| compound | symmetry | theory | result |
|---|---|---|---|
| Ag2ZrTi2S6 | #162 | r2SCAN | occupied S 3p band center relative to the Fermi level -4.04 eV |
| FrRh5S8 | #12 | r2SCAN | electron effective mass along a direction 21° from [101] 0.91 m₀; electron m* (∥ b) 1.4 m₀; electron effective mass along a direction 19° from [10−1] 34 m₀ |
| Sr2HgOsO6 | #146 | HSE06 | calculated E_g^dir 1.44 eV |
| Nb4Re | #166 | r2SCAN | volume 17.2 Å^3/atom |
| CaMn2(PO4)2 | #15 | HSE06 | max abs(m) in Mn atomic spheres 4.26 μB |
| TiFe3Si2 | P-3m1 | r2SCAN | d_NN(Fe–Si) 2.35 Å; d_NN(Ti–Fe) 2.42 Å |
| TmNiAl2 | #63 | r2SCAN | absorption cross section per unit volume of a small sphere in water from 400 to 700 nm 17 μm²/μm³; absorption cross section per unit volume of a small sphere in water from 700 to 1350 nm 4.7 μm²/μm³ |
| KNaBi2Ti4O12 | #38 | r2SCAN with spin–orbit coupling | VB spin splitting 0.00 meV; conduction-band spin splitting Δ_c 22 meV; CB spin-splitting coefficient α 0.33 eV Å |